DFT results

Q: What does DFT-r2SCAN give for La3Mg2SbO9 (P21/c)?
A: The mean Bader basin volume (La) is 17.8 Å³, the mean Bader basin volume (Mg) is 4.5 Å³, the mean Bader basin volume (Sb) is 8.6 Å³ and the mean Bader basin volume (O) is 13.3 Å³.

Task: estimate the DFT-r2SCAN result for HfNb2Ge (Cmcm).
Answer: bulk modulus 161 GPa

Q: What does DFT-r2SCAN give for Ti$_3$TcRh$_2$ (#123)?
A: The colour CIELAB (L*) is 79, the colour CIELAB (a*) is -1, the colour CIELAB (b*) is 0.00 and the colour CIELAB (C*) is 1.

Task: estimate the DFT-r2SCAN result for Mg$_3$NiRh$_2$In$_3$ (#189).
Answer: quadrupole coupling size (Ni) 4.92 MHz, highest NQR line (Ni) 2.46 MHz, field gradient Vzz (In) 10.1 ×10²¹ V/m², field gradient's asymmetry (In) 0.59, quadrupole coupling size (In) 188 MHz and highest NQR line (In) 30.5 MHz